FeCoB2 [Amm2], +1% biaxial strain in the (100) plane by PBEsol (remark: doubtful: a reported test of magnetic order or of stability may not show what is said of it) → largest single-site spin moment (m_max) 0.939 Bohr magnetons
Li4MnVP3O12 [#1] by SOGGA → largest single-site spin moment (m_max) 4.470 Bohr magnetons
cesium osmium bromide (CsOsBr6) [#166], at 4 GPa by PBEsol (remark: doubtful: a missing or small moment may come from starting with too little spin, or none) → largest single-site spin moment (m_max) 0.569 Bohr magnetons
MnGeO2 [#36], under biaxial strain of -2% in the (010) plane by rev-vdW-DF2 → largest single-site spin moment (m_max) 4.086 Bohr magnetons, ΔE vs. the undeformed cell 4.521 meV per atom, half-trace of the in-plane stress tensor (compression negative) -2.579 GPa
Rb2MoOCl5 [#107] by PBEsol+U+SOC → largest single-site spin moment (m_max) 1.004 Bohr magnetons, maximum absolute m_orb over all atomic sites 0.043 Bohr magnetons
lithium calcium ruthenium oxide (LiCa2RuO6) [#87] by HSE06 (remark: doubtful: the cells may differ in a second way, such as a distortion that only some of them made, so their differences needn't come from the stated change) → largest single-site spin moment (m_max) 0.662 Bohr magnetons
CuFeBr2I2 [#1], under biaxial strain of +2% in the (001) plane by r2SCAN+rVV10 → largest single-site spin moment (m_max) 3.718 Bohr magnetons, ΔE vs. the undeformed cell 1.104 meV per atom, half-trace of the in-plane stress tensor (compression negative) 0.271 GPa
gadolinium molybdenum oxide (Gd2MoO6) [#121] by MVS → largest single-site spin moment (m_max) 6.754 Bohr magnetons
bismuth ruthenium scandium oxide (Bi3RuSc2O9) [#164], at the lattice parameters of Bi3RuFe2O9 by HSE06 → largest single-site spin moment (m_max) 1.103 Bohr magnetons
strontium ruthenium iron oxide (SrRuFeO6) [#149] by B3LYP → largest single-site spin moment (m_max) 2.592 Bohr magnetons
MnAlBSnO6 [R3], on the lattice of HgAlBSnO6 by r2SCANh → largest single-site spin moment (m_max) 4.573 Bohr magnetons
iron chloride (FeCl3), two-dimensional structure by LDA (remark: not the ground state) → largest single-site spin moment (m_max) 3.730 Bohr magnetons
Na3Mn2AsO6 [#12] by r²SCAN → largest single-site spin moment (m_max) 4.472 Bohr magnetons
BaTi2InO6 [Cm], on the lattice of BaTi2AlO6 by MS-PBEl → largest single-site spin moment (m_max) 0.767 Bohr magnetons
nickel titanium oxide (NiTiO3) [#146] by vdW-DF2 → largest single-site spin moment (m_max) 1.522 Bohr magnetons [lab value: NiTiO3 (ilmenite, R-3): ordered moment = 2.25 μB (for Ni)]
rubidium vanadium fluoride (Rb2VF4) [#139], 120-degree spiral spin configuration by LDA → largest single-site spin moment (m_max) 2.584 Bohr magnetons, total energy difference ΔE relative to the FM-initialised state -61.13 meV per V atom
Ce3Pt4Ge2Si2 [#71] by HSE06 → largest single-site spin moment (m_max) 0.992 Bohr magnetons
vanadium sulfide (VS2) [#205], noncoplanar tetrahedral spin state by LDA+U → largest single-site spin moment (m_max) 2.187 Bohr magnetons, total energy difference ΔE relative to the FM-initialised state 98.82 meV per V atom
nickel copper manganese oxide (NiCu2Mn2O6) [#146] by AM05 → largest single-site spin moment (m_max) 2.620 Bohr magnetons
Co-Ag-Cu compound CoAg3Cu2 [#12], 120-degree spiral spin configuration by LDA → largest single-site spin moment (m_max) 1.445 Bohr magnetons
CdMnSSe [#25], antiferromagnetic order between adjacent (010) planes by PBEsol+U+SOC → largest single-site spin moment (m_max) 4.470 Bohr magnetons, maximum absolute m_orb over all atomic sites 0.006 Bohr magnetons
lutetium chromium aluminum oxide (LuCr2AlO6) [#146] by WC → largest single-site spin moment (m_max) 2.739 Bohr magnetons
titanium nickel germanide (TiNiGe) [#187], at the lattice parameters of TiIrGe by PBEsol (remark: doubtful) → largest single-site spin moment (m_max) 0.000 Bohr magnetons
Eu2H3Cl [#164], under biaxial strain of +2.4% in the (0001) plane by r²SCAN → largest single-site spin moment (m_max) 6.773 Bohr magnetons, ΔE vs. the undeformed cell 5.942 meV per atom, half-trace of the in-plane stress tensor (compression negative) 2.432 GPa